monoclinic indium gallium zinc oxide InGaZnO₄ (P2/m), Ga-site vacancy neighboring Sn on the Ga site, Ga and Zn ordered in rows, charge -1, spin 1/2, about C1 symmetry, nucleus: Zn with 4 O at 1.96 to 1.99 Å, 1.99 Å from the atom with the most spin by DD-PBE0 on HSE06 geometries (remark: this charge is never the stable one) -> ⁶⁷Zn electric quadrupole coupling e²qQ/h 10.6 MHz, net unpaired spin inside the atomic Voronoi polyhedron 0.003 electrons
wurtzite ZnO, zinc–oxygen divacancy, charge +2, spin 1, about Cs symmetry, nucleus: Zn with 4 O at 1.94 to 2.01 Å, 2.01 Å from the atom with the most spin, mean of 2 alike, the lower in isotropic coupling's size of 2 such by r²SCAN on HSE06 geometries -> ⁶⁷Zn electric quadrupole coupling e²qQ/h 13.2 MHz, net unpaired spin inside the atomic Voronoi polyhedron 0.013 electrons